First-principles data

Calculations on tetragonal Al₂NiCo (space group No. 123) with DFT (PBE) yield a magnetic moment of 0.13 μB/atom.
With DFT (PBE), we obtain for rhombohedral Zr₃O (space group No. 167) an enthalpy of formation of -1.39 eV/atom.